Simulation summary

C8H3F2NO (P212121)
functional: r2SCAN+rVV10 shifted to the HSE06 gap
RI (long-wavelength limit): 1.79
optical dielectric constant: 3.21
optical constant n at 589 nm: 1.85
long-wavelength Δn: 0.333
Δn at 589 nm: 0.376
Abbe number Vd: 18

TlSbO3 (P6322)
functional: r2SCAN+rVV10 shifted to the HSE06 gap
RI (long-wavelength limit): 2.07
optical dielectric constant: 4.30
optical constant n at 589 nm: 2.16
long-wavelength Δn: 0.040
Δn at 589 nm: 0.047
Abbe number Vd: 16

LiNH11B3 (#9)
functional: r2SCAN+rVV10 shifted to the HSE06 gap
RI (long-wavelength limit): 1.57
optical dielectric constant: 2.46
optical constant n at 589 nm: 1.59
long-wavelength Δn: 0.036
Δn at 589 nm: 0.038
Abbe number Vd: 50

C11H19ClN2Pd (#2)
functional: r2SCAN+rVV10 shifted to the HSE06 gap
RI (long-wavelength limit): 1.78
optical dielectric constant: 3.16
optical constant n at 589 nm: 1.82
long-wavelength Δn: 0.226
Δn at 589 nm: 0.260
Abbe number Vd: 23

C15H13NO7S (#2)
functional: r2SCAN+rVV10 shifted to the HSE06 gap
RI (long-wavelength limit): 1.79
optical dielectric constant: 3.21
optical constant n at 589 nm: 1.86
long-wavelength Δn: 0.398
Δn at 589 nm: 0.462
Abbe number Vd: 13

MnF3 (P321)
functional: r2SCAN+U shifted to the HSE06 gap
RI (long-wavelength limit): 1.76
optical dielectric constant: 3.09
optical constant n at 589 nm: 1.86
long-wavelength Δn: 0.061
Δn at 589 nm: 0.083
lowest photon energy with direct absorption coefficient α_dir ≥ 1 μm⁻¹: 2.61 eV

ordered WTe0.5Se1.5 (#156)
functional: r2SCAN+rVV10 shifted to the HSE06 gap
RI (long-wavelength limit): 3.56
optical dielectric constant: 12.7
optical constant n at 589 nm: 4.50
long-wavelength Δn: 0.710
Δn at 589 nm: 1.517
lowest photon energy with direct absorption coefficient α_dir ≥ 1 μm⁻¹: 1.80 eV

ordered Cs1.5Na0.5WO4 (#164)
functional: r2SCAN shifted to the HSE06 gap
RI (long-wavelength limit): 1.74
optical dielectric constant: 3.04
optical constant n at 589 nm: 1.77
long-wavelength Δn: 0.024
Δn at 589 nm: 0.026
Abbe number Vd: 43